Within PET-OMat-S (machine-learned potential), RuAl (P-6m2) (on the lattice of CoAl) is found to have a lowest zone-center optical phonon frequency (negative if imaginary) of 262.4 cm⁻¹. Within PET-OMat-S (machine-learned potential), Ba2SbVO6 (P4/mmm) is found to have a lowest zone-center optical phonon frequency (negative if imaginary) of 96.30 cm⁻¹. Within PET-OMat-S+D3(BJ) (machine-learned potential), Na₂HCl (R-3m) ((10-10) plane strained biaxially by -1%) is found to have a lowest zone-center optical phonon frequency (negative if imaginary) of 139.8 cm⁻¹. BaAl4 (I4/mmm) was studied in PBE+D3, where its lowest zone-center optical phonon frequency (negative if imaginary) equals 75.58 cm⁻¹. Within r2SCAN meta-GGA, ordered HgSe₀.₅Te₀.₅ (R3m) is found to have a lowest zone-center optical phonon frequency (negative if imaginary) of 17.65 cm⁻¹. Within DFT (PBEsol), Mg2ZnO3 (I4/mmm) (-0.8% uniaxial strain along [100]) is found to have a lowest zone-center optical phonon frequency (negative if imaginary) of 160.1 cm⁻¹. CuAu-ordered AlGaAs2 (P-4m2) (-1.5% biaxial strain in the (110) plane) was studied in DFT (PBE), where its lowest zone-center optical phonon frequency (negative if imaginary) equals 83.79 cm⁻¹. As₂SeTe₂ (R-3m) was studied in PBE+D3(BJ), where its lowest zone-center optical phonon frequency (negative if imaginary) equals 56.18 cm⁻¹.